Simulation summary

r²SCAN run on rhombohedral Sn2Pb2MgSe5 in R3m, #160, in the MgCd2Sn2Se5 lattice finished: average nearest-neighbor distance = 2.864 angstrom, mean bond length between the Pb site and its 6 nearest neighbours = 2.972 angstrom
r²SCAN run on NbTi2InB in P4/mmm, on the lattice of HfTi2InB finished: average nearest-neighbor distance = 2.375 angstrom, mean bond length between the Nb site and its 2 nearest neighbours = 2.268 angstrom
r²SCAN run on orthorhombic WNbSbP in Imm2, #44, in the NbWAsP lattice finished: average nearest-neighbor distance = 2.474 angstrom, mean bond length between the Sb site and its 6 nearest neighbours = 2.648 angstrom
r²SCAN run on hexagonal ZnBaGe in P63/mmc, #194, (0001) biaxial strain, ε_∥ = +2.4%, ε_⊥ = 0 finished: average nearest-neighbor distance = 2.937 angstrom, minimum first-shell coordination distance d_min of Zn = 2.615 angstrom, maximum first-shell Zn–neighbour separation r_max = 2.615 angstrom
r²SCAN run on rhombohedral SnCd3Te4 in R-3m, #166, in the Pb3SnTe4 lattice finished: average nearest-neighbor distance = 3.225 angstrom, mean bond length between the Cd site and its 6 nearest neighbours = 3.229 angstrom
HSE run on Al2CO in R-3m, +3% biaxial strain in the (11-20) plane, other dimensions held finished: average nearest-neighbor distance = 1.989 angstrom, minimum first-shell coordination distance d_min of C = 1.954 angstrom, maximum first-shell C–neighbour separation r_max = 2.294 angstrom
HSE run on tetragonal MgTl2SiS4 in I-42m, #121, in the K2MgSiS4 lattice finished: average nearest-neighbor distance = 2.440 angstrom, mean bond length between the Tl site and its 14 nearest neighbours = 3.476 angstrom
r²SCAN run on trigonal SrGeSeO6 in P312, #149, in the SrGeTeO6 lattice finished: average nearest-neighbor distance = 1.932 angstrom, mean bond length between the Se site and its 6 nearest neighbours = 1.838 angstrom
r2SCAN+D3(BJ) run on rhombohedral GaBi3Se6 in R3m, #160, in the Bi3InSe6 lattice finished: average nearest-neighbor distance = 2.822 angstrom, mean bond length between the Ga site and its 6 nearest neighbours = 2.747 angstrom
r²SCAN run on rhombohedral Cu3Ni4 in R3, #146, in the Pt4Cu3 lattice finished: average nearest-neighbor distance = 2.599 angstrom, mean bond length between the Ni site and its 12 nearest neighbours = 2.685 angstrom
r²SCAN run on trigonal GaCsAsH in P3m1, #156, in the CsGaPH lattice finished: average nearest-neighbor distance = 2.101 angstrom, mean bond length between the As site and its 3 nearest neighbours = 2.447 angstrom
GGA-PBEsol run on cubic PtSc in Pm-3m, #221, in the ScNi lattice finished: average nearest-neighbor distance = 2.705 angstrom, mean bond length between the Pt site and its 8 nearest neighbours = 2.705 angstrom